the gas-phase reaction MnCp(CO)2(OH2) → MnCp(CO)2 + H2O / PBE0-D3(BJ) (remark: this method missed its lab check; a ground state's spin is unsure) / reaction enthalpy for bond cleavage at 298 K 42.1 kJ mol⁻¹ / ΔS_rxn at 298 K and 1 bar 163 J/(mol K)
gas-phase reaction AlMe2Cl(PMe3) → AlMe2Cl + PMe3 / CCSD(T)//PBE0-D3(BJ) / reaction enthalpy for bond cleavage at 298 K 101.8 kJ mol⁻¹
gas-phase reaction AlBr3(NHMe2) → AlBr3 + HNMe2 / ωB97M-V//PBE0-D3(BJ) (remark: this method missed its lab check) / reaction enthalpy for bond cleavage at 298 K 177.3 kJ mol⁻¹ / ΔG_rxn at 298 K and 1 bar 127 kJ mol⁻¹ / ΔG_rxn at 500 K and 1 bar 91 kJ mol⁻¹ / ΔG_rxn at 700 K and 1 bar 56 kJ mol⁻¹
gas-phase reaction FeCpCl(CO)2 → FeCp(CO)2 + Cl / ωB97M(2)//PBE0-D3(BJ) / reaction enthalpy for bond cleavage at 298 K 318.3 kJ mol⁻¹
gas-phase reaction Sc(MeCp)3 → Sc(MeCp)2 + MeCp / ωB97M(2)//PBE0-D3(BJ) (remark: not checked against measurements) / reaction enthalpy for bond cleavage at 298 K 314.3 kJ mol⁻¹
gas-phase reaction PbEt3 → PbEt2 + Et / PBE0-D3(BJ) / reaction enthalpy for bond cleavage at 298 K 90.3 kJ mol⁻¹ / ΔS_rxn at 298 K and 1 bar 178 J/(mol K)
gas-phase reaction ScCp2I → ScCp2 + I / r2SCAN-D4//PBE0-D3(BJ) (remark: not checked against measurements) / reaction enthalpy for bond cleavage at 298 K 349.9 kJ mol⁻¹
the gas-phase reaction Ir(thd)(C2H4)2 → Ir(thd)(C2H4) + C2H4, thd: 2,2,6,6-tetramethyl-3,5-heptanedionato / r2SCAN-D4//PBE0-D3(BJ) (remark: not checked against measurements) / reaction enthalpy for bond cleavage at 298 K 242.5 kJ mol⁻¹
gas-phase reaction Ge(OtBu)2 → Ge(OtBu) + OtBu / PBE0-D3(BJ) (remark: not checked against measurements) / reaction enthalpy for bond cleavage at 298 K 368.8 kJ mol⁻¹ / ΔS_rxn at 298 K and 1 bar 191 J/(mol K)
gas-phase reaction AlH3(NHMe2) → AlH3 + HNMe2 / CCSD(T)//PBE0-D3(BJ) / reaction enthalpy for bond cleavage at 298 K 136.2 kJ mol⁻¹
gas-phase reaction Te(NH2)2 → Te(NH2) + NH2 / r2SCAN-D4//PBE0-D3(BJ) (remark: not checked against measurements) / reaction enthalpy for bond cleavage at 298 K 215.4 kJ mol⁻¹
gas-phase reaction Si(CF3)Cl3 → Si(CF3)Cl2 + Cl / r2SCAN-D4//PBE0-D3(BJ) / reaction enthalpy for bond cleavage at 298 K 449.3 kJ mol⁻¹